Computed values

At the GW (G₀W₀@r²SCAN) level, NiSiF6 (space group R-3) shows an energy separation between the spin-up and spin-down conduction band minima of 1.28 eV.